Crystal & Theory & Shortest Al-Ir distance (adsorbate Al, surface Ir) [angstrom] & Minimum Al-Al bond length between adsorbate and surface [angstrom] & Shortest C-Ir distance (adsorbate C, surface Ir) [angstrom] & Shortest C-Al distance (adsorbate C, surface Al) [angstrom] & r_max(Al–C), adsorbate-internal bonds [angstrom] & Longest carbon-carbon bond length in the adsorbate [angstrom] \\
\hline
Al(CH3CH(CH2)CH3)(EtCp) adsorbed on Al/Ir-terminated IrAl(110) & rev-vdW-DF2 & 2.53 & 2.56 & 2.21 & 2.26 & 2.23 & 1.54 \\